monoclinic NbSe₂I₂ (C2/m)
functional: r2SCAN+rVV10 with independent particles and r2SCAN+rVV10's gap
independent-particle electronic dielectric constant: 6.08
difference in optical absorption threshold between polarizations: 0.36 eV

rhombohedral K₂Na₂SrP₂ (R3̄m)
functional: r2SCAN+rVV10 with independent particles and HSE06's gap
independent-particle electronic dielectric constant: 6.34
difference in optical absorption threshold between polarizations: 0.04 eV
linear absorption coefficient at a wavelength of 589 nm: 7.44 per μm